{"formula": "Al at a (10-11)[1-210] STGB in hcp Ru", "case": "substitutional (Ru replaced), solute loading 2.53 atoms per nm²", "xc": "DFT (r2SCAN)", "shortest Al-Ru distance [Å]": 2.54, "Bader charge of the Al solute [e]": 2.09, "expansion normal to the boundary, relative to the clean one [Å]": -0.02}